Calculated properties

compound & system & method & remark & result \\
\hline
the reaction SiO* → O* + Si* on Si-terminated Mo3Si(110) precovered with 11.8 O per nm² & 1.35 nm² cell & harmonic transition-state theory on r2SCAN+rVV10//rev-vdW-DF2 & the same calculation in rev-vdW-DF2 missed its lab check on clean surfaces' barriers; the layer has a lower arrangement that the search missed; the barrier may be too high, as the path starts above the reactants' lowest state; the saddle has no imaginary mode on a rigid slab; the surface itself rearranges; the layer rearranges into a higher form than its reference, and a lower one may exist; any barrier to entering the layer is left out & base-10 logarithm of the reaction probability per incident gas molecule at 300 °C, if not blocked by the layer 0.0 \\
the reaction Ru(C2H5)Cp(CO)2* → Ru(cyclo[CCHCHCHCH])(C2H5)(CO)2* + H* on Ru(10-15) precovered with 8.9 O per nm² & 1.69 nm² cell & harmonic transition-state theory on r2SCAN+rVV10//rev-vdW-DF2 & the same calculation in rev-vdW-DF2 missed its lab check on clean surfaces' barriers; the layer has a lower arrangement that the search missed; the layer rearranges into a higher form than its reference, and a lower one may exist; the search may have missed a lower arrangement of the layer; may be too fast, as any rise to the separated fragments isn't counted & base-10 logarithm of the reaction probability per incident gas molecule at 300 °C, if not blocked by the layer 0.0 \\
MoOCl4(ads) → MoOCl3(ads) + Cl(ads) on Mo(321) at a CO precoverage of 7.2 nm⁻² & simulation cell of 1.11 nm² in the surface plane & harmonic transition-state theory on r2SCAN+rVV10//rev-vdW-DF2 & the same calculation in rev-vdW-DF2 missed its lab check on clean surfaces' barriers; the layer rearranges into a higher form than its reference, and a lower one may exist; any barrier to entering the layer is left out; may be too fast, as any rise to the separated fragments isn't counted & base-10 logarithm of the reaction probability per incident gas molecule at 300 °C, if not blocked by the layer 0.0 \\
the reaction Rh(Me-amd)(CO)2* → Rh(CH3NC(CH3)NCH2)(CO)2* + H* on Rh(111) precovered with 23.5 B per nm² & 1.57 nm² cell, Me-amd: N,N'-dimethylacetamidinate & harmonic transition-state theory on r2SCAN+rVV10//rev-vdW-DF2 & the same calculation in rev-vdW-DF2 missed its lab check on clean surfaces' barriers; the layer has a lower arrangement that the search missed; the surface itself rearranges; the search may have missed a lower arrangement of the layer; the slab's lower magnetic state isn't used & log10 of the reactive uptake coefficient per gas-surface collision at T = 300 °C 0.0 \\
SiH3CH3(ads) → CH3(ads) + SiH3(ads) on TaSi2(10-12) (Si termination, I precoverage 6.5 nm⁻²) & simulation cell of 1.53 nm² in the surface plane & harmonic transition-state theory on r2SCAN+rVV10//rev-vdW-DF2 & the same calculation in rev-vdW-DF2 missed its lab check on clean surfaces' barriers; the barrier may be far too high, as the path may not begin at the reactant's lowest pose; the surface itself rearranges; the search may have missed a lower arrangement of the layer; only an estimate, as no saddle converged & base-10 logarithm of the reaction probability per incident gas molecule at 300 °C, if not blocked by the layer -19.0 \\
the reaction NH3* → NH2* + H* on Si-terminated NbSi2(10-12) precovered with 5.9 N per nm² & 1.53 nm² cell & harmonic transition-state theory on rev-vdW-DF2 & this method missed its lab check on clean surfaces' barriers; the layer has a lower arrangement that the search missed; the surface itself rearranges; counts from the reactant's rearranged layer; the top may be too high, as its layer is in a higher form than the reactant's; any barrier to entering the layer is left out & base-10 logarithm of the reaction probability per incident gas molecule at 300 °C, if not blocked by the layer -3.1 \\
decomposition of adsorbed SiH2I2 to adsorbed SiHI2 and adsorbed H on silicon-terminated C54 TiSi2(111) with 5.9 preadsorbed iodine atoms per square nanometer & simulation cell of 1.36 nm² in the surface plane & harmonic transition-state theory on RPBE//rev-vdW-DF2 & the layer has a lower arrangement that the search missed; the surface itself rearranges; only an estimate, as no saddle converged & base-10 logarithm of the reaction probability per incident gas molecule at 300 °C, if not blocked by the layer -25.4 \\
Cl loss from Al(CH3)2Cl* to give Al(CH3)2* and Cl* on the Al-terminated (110) facet of Al3Ta already carrying 7.2 Br adatoms per nm² & simulation cell of 1.4 nm² in the surface plane & harmonic transition-state theory on optB88-vdW//rev-vdW-DF2 & the same calculation in rev-vdW-DF2 missed its lab check on clean surfaces' barriers; the layer has a lower arrangement that the search missed; the surface itself rearranges; counts from the reactant's rearranged layer; may include a further rebuilding of the surface; any barrier to entering the layer is left out; may be too fast, as any rise to the separated fragments isn't counted & base-10 logarithm of the reaction probability per incident gas molecule at 300 °C, if not blocked by the layer -4.6 \\
reaction N2H4* → 2 NH2* on Ir(211) precovered with 1.6 hfac per nm² & 1.82 nm² cell, hfac: hexafluoroacetylacetonate & harmonic transition-state theory on rev-vdW-DF2 & this method missed its lab check on clean surfaces' barriers; any barrier to entering the layer is left out & base-10 logarithm of the reaction probability per incident gas molecule at 300 °C, if not blocked by the layer 0.0 \\
reaction Ni(iPr-amd)2* → Ni(iPr-amd)* + iPr-amd* on Al/Ni-terminated NiAl(110) precovered with 12.2 Al per nm² & 1.64 nm² cell, iPr-amd: N,N'-diisopropylacetamidinate & harmonic transition-state theory on r2SCAN+rVV10//rev-vdW-DF2 & the same calculation in rev-vdW-DF2 missed its lab check on clean surfaces' barriers; the saddle has no imaginary mode on a rigid slab; the surface itself rearranges; may be too fast, as any rise to the separated fragments isn't counted & log10 of the reactive uptake coefficient per gas-surface collision at T = 300 °C 0.0 \\
the reaction Ru(CO)4* → Ru(CO)3* + CO* on Al-terminated RuAl(100) precovered with 7.4 CO per nm² & 1.07 nm² cell & harmonic transition-state theory on rev-vdW-DF2 & this method missed its lab check on clean surfaces' barriers; may be too fast, as any rise to the separated fragments isn't counted & base-10 logarithm of the reaction probability per incident gas molecule at 300 °C, if not blocked by the layer 0.0 \\
the reaction Si3H8* → SiH3SiH2SiH2* + H* on Si-terminated tetragonal MoSi2(112) precovered with 8.1 Cl per nm² & 1.24 nm² cell & harmonic transition-state theory on RPBE//rev-vdW-DF2 & the layer has a lower arrangement that the search missed; the surface itself rearranges; the layer rearranges into a higher form than its reference, and a lower one may exist; may include a further rebuilding of the surface & base-10 logarithm of the reaction probability per incident gas molecule at 300 °C, if not blocked by the layer -27.1 \\
reaction Cu(hfac)2* → Cu(hfac)* + hfac* on Al-terminated θ-CuAl2(001) precovered with 21.9 Cu per nm² & 1.83 nm² cell, hfac: hexafluoroacetylacetonate & harmonic transition-state theory on r2SCAN+rVV10//rev-vdW-DF2 & the same calculation in rev-vdW-DF2 missed its lab check on clean surfaces' barriers; the surface itself rearranges; counts from the reactant's rearranged layer; the layer is metastable; only an estimate, as no saddle converged; may be too fast, as any rise to the separated fragments isn't counted & log10 of the reactive uptake coefficient per gas-surface collision at T = 300 °C 0.0 \\
reaction Co(tmeda)Cl2* → Co(CH3N(CH3)CH2CHN(CH3)CH3)Cl2* + H* on Si-terminated CoSi2(111) precovered with 6.1 I per nm² & 1.49 nm² cell, tmeda: tetramethylethylenediamine & harmonic transition-state theory on RPBE//rev-vdW-DF2 & the barrier may be too high, as the path starts above the reactants' lowest state; the layer rearranges into a higher form than its reference, and a lower one may exist; the search may have missed a lower arrangement of the layer; may be too fast, as any rise to the separated fragments isn't counted & base-10 logarithm of the reaction probability per incident gas molecule at 300 °C, if not blocked by the layer -45.2 \\
reaction IrCl(CO)3* → Ir(CO)3* + Cl* on Si-terminated IrSi(011) (axes b < a < c) precovered with 7.6 CH3 per nm² & simulation cell of 1.57 nm² in the surface plane & harmonic transition-state theory on r2SCAN+rVV10//rev-vdW-DF2 & the same calculation in rev-vdW-DF2 missed its lab check on clean surfaces' barriers; the saddle has no imaginary mode on a rigid slab; the surface itself rearranges; the layer rearranges into a higher form than its reference, and a lower one may exist; may be too fast, as any rise to the separated fragments isn't counted & base-10 logarithm of the reaction probability per incident gas molecule at 300 °C, if not blocked by the layer -9.3 \\
SiH4* dissociation into SiH3* and H* on the Si-terminated (112) surface of tetragonal WSi2 with 18.5 preadsorbed W atoms per nm² & simulation cell of 1.24 nm² in the surface plane & harmonic transition-state theory on rev-vdW-DF2 & this method missed its lab check on clean surfaces' barriers; the surface itself rearranges; the layer rearranges into a higher form than its reference, and a lower one may exist; the layer is metastable; only an estimate, as no saddle converged & log10 of the reactive uptake coefficient per gas-surface collision at T = 300 °C 0.0 \\
surface reaction RuO4* → RuO3* + O* on the (110) face of CsCl-type RuSi with mixed Ru–Si termination and 16.5 preadsorbed Ru per nm² & simulation cell of 0.97 nm² in the surface plane & harmonic transition-state theory on rev-vdW-DF2 & this method missed its lab check on clean surfaces' barriers; the surface itself rearranges; the program warned about an electronic state; may be too fast, as any rise to the separated fragments isn't counted & log10 of the reactive uptake coefficient per gas-surface collision at T = 300 °C 0.0 \\
reaction Ni(dmap)2* → Ni(CH3N(CH3)CH2C(CH3)O)(dmap)* + H* on Ni/Si-terminated NiSi(111) precovered with 3.9 I per nm² & 1.54 nm² cell, dmap: 1-dimethylamino-2-propoxide & harmonic transition-state theory on RPBE//rev-vdW-DF2 & the saddle has no imaginary mode on a rigid slab; any barrier to entering the layer is left out; may be too fast, as any rise to the separated fragments isn't counted & base-10 logarithm of the reaction probability per incident gas molecule at 300 °C, if not blocked by the layer -14.2 \\
the reaction SiHCl3* → SiCl3* + H* on Si-terminated NiSi2(111) precovered with 8.7 Cl per nm² & 1.15 nm² cell & harmonic transition-state theory on optB88-vdW//rev-vdW-DF2 & the same calculation in rev-vdW-DF2 missed its lab check on clean surfaces' barriers; the barrier may be too high, as the path starts above the reactants' lowest state; the surface itself rearranges; the layer rearranges into a higher form than its reference, and a lower one may exist; may be too fast, as any rise to the separated fragments isn't counted & base-10 logarithm of the reaction probability per incident gas molecule at 300 °C, if not blocked by the layer -22.6 \\
reaction Al(CH3CH(CH2)CH3)3* → Al(CH3CH(CH2)CH3)2* + CH3CH(CH2)CH3* on Al/Sc-terminated Al3Sc(111) precovered with 15.3 Al per nm² & simulation cell of 2.03 nm² in the surface plane & harmonic transition-state theory on rev-vdW-DF2 & this method missed its lab check on clean surfaces' barriers; the surface itself rearranges; the layer rearranges into a higher form than its reference, and a lower one may exist; no saddle, as the path falls straight to the products; may be too fast, as any rise to the separated fragments isn't counted & log10 of the reactive uptake coefficient per gas-surface collision at T = 300 °C 0.0 \\
the reaction H2O* → OH* + H* on Al/Rh-terminated RhAl(110) precovered with 3.0 AlCl per nm² & 1.01 nm² cell & harmonic transition-state theory on optB88-vdW//rev-vdW-DF2 & the same calculation in rev-vdW-DF2 missed its lab check on clean surfaces' barriers; the search may have missed a lower arrangement of the layer; any barrier to entering the layer is left out & base-10 logarithm of the reaction probability per incident gas molecule at 300 °C, if not blocked by the layer -1.7 \\
Al(C2H5)3(ads) → Al(C2H5)2(ads) + C2H5(ads) on the Al-terminated (110) surface of Al3Ti at a CH3CH(CH3)O precoverage of 2.9 nm⁻² & simulation cell of 1.4 nm² in the surface plane & harmonic transition-state theory on r2SCAN+rVV10//rev-vdW-DF2 & the same calculation in rev-vdW-DF2 missed its lab check on clean surfaces' barriers; the layer rearranges into a lower form than its reference; any barrier to entering the layer is left out; may be too fast, as any rise to the separated fragments isn't counted & base-10 logarithm of the reaction probability per incident gas molecule at 300 °C, if not blocked by the layer -0.6 \\